First-principles data

Crystal & Space group & Method & Superconducting critical temperature T$_c$ (isotropic Migdal–Eliashberg, r2SCAN) [K] & measured \\
\hline
Zr$_6$RuPbSe & P$\bar{6}$ & isotropic Eliashberg theory in r²SCAN & 2.5 & - \\
CeRhPt4Si & P4/mmm & isotropic Eliashberg theory in r²SCAN & 0.0 & - \\
LaYb & Pm$\bar{3}$m & isotropic Eliashberg theory in r²SCAN & 3.1 & - \\
Ti$_4$Tc & Cmcm & isotropic Eliashberg theory in r²SCAN & 4.4 & - \\
Zr$_5$Pb$_3$Se & P6$_3$/mcm & isotropic Eliashberg theory in r²SCAN & 0.0 & - \\
TiNb$_4$Cu & P4/nmm & isotropic Eliashberg theory in r²SCAN & 12.3 & - \\
Tc$_2$ZnSi$_2$ & I4/mmm & isotropic Eliashberg theory in r²SCAN & 0.9 & - \\
BaHg & Pm$\bar{3}$m & isotropic Eliashberg theory in r²SCAN & 0.4 & superconducting temperature = 2.32 K (CsCl type) \\
Pd$_2$AgAu & I4/mmm & isotropic Eliashberg theory in r²SCAN & 0.0 & - \\
Nb2CN & R-3m & isotropic Eliashberg theory in r²SCAN & 9.1 & - \\
PtGe$_2$ & Pnnm & isotropic Eliashberg theory in r²SCAN & 0.5 & - \\
AcRu$_2$In$_2$B & P4/mmm & isotropic Eliashberg theory in r²SCAN & 0.0 & - \\
BaSr & Pm$\bar{3}$m & isotropic Eliashberg theory in r²SCAN & 0.0 & - \\
Ra$_7$BaPt & I4mm & isotropic Eliashberg theory in r²SCAN & 0.0 & - \\
LiPdH & P$\bar{6}$m2 & isotropic Eliashberg theory in r²SCAN & 0.5 & - \\
TiSiS & P4/nmm & isotropic Eliashberg theory in r²SCAN & 0.0 & - \\